DFT results

* PdCu2Sb2 in P21/m: PBEsol mass per unit volume 9.03 g/cc, density of states at the Fermi level 0.35 per eV per atom
* Ag2CrCO2F6 in P-1, (001) surface: r²SCAN ionisation energy 6.94 eV
* Ba4Zr3Ti(BO3)8 in R-3c: r2SCAN+rVV10 formation energy per atom -3.19 eV atom⁻¹
* Cs16Ni7MnF48 in Fm-3m: r2SCAN+U (remark: the magnetic order is undecided) max. atomic moment 2.50 μB, magnetisation μ0M 0.02 T, energy gain of the FM state over the most stable alternative spin configuration 0.0 meV per magnetic atom
* CrMoO3 in R-3: r2SCAN+U formation energy per atom -2.15 eV atom⁻¹
* monoclinic RuS₂C₂N₂ in #12: r2SCAN+rVV10 mass per unit volume 3.39 g/cc, energy relative to competing phases 446 meV/atom, crystal binding energy relative to isolated atoms 5.28 eV atom⁻¹
* orthorhombic In₃SbS₄ in #31: r2SCAN+rVV10 formation energy per atom -0.64 eV atom⁻¹
* tetragonal Au₂V₅Nb in #115: r²SCAN bulk modulus 166 GPa
* orthorhombic ReTi₂O₆ in #60: HSE06 calculated bandgap energy 2.18 eV
* half-Heusler IrTiAs: PBEsol G 66 GPa, Young's modulus of elasticity 177 GPa
* triclinic Au₅BO₄ in #1: r²SCAN net spin moment 0.00 μ_B/atom
* monoclinic Sn₂GaCoSb₃ in #8: r2SCAN+rVV10 net spin moment 0.00 μ_B/atom
* rhombohedral GaMn₃Mg₂ in #166: r²SCAN max. atomic moment 3.71 μB, magnetisation μ0M 0.00 T, absolute value of the spin polarization at EF 0.00 %, energy gain of the FM state over the most stable alternative spin configuration -89 meV per magnetic atom
* trigonal CuSi₂ in #164: r²SCAN mass per unit volume 4.05 g/cc, crystal binding energy relative to isolated atoms 4.21 eV atom⁻¹, density of states at the Fermi level 0.199 per eV per atom
* tetragonal CoLaGe (110) surface in #109: r²SCAN work function 3.46 eV
* trigonal HSi₂O₃F₃ in #143: r²SCAN mass per unit volume 2.57 g/cc, energy relative to competing phases 74 meV/atom, crystal binding energy relative to isolated atoms 5.32 eV atom⁻¹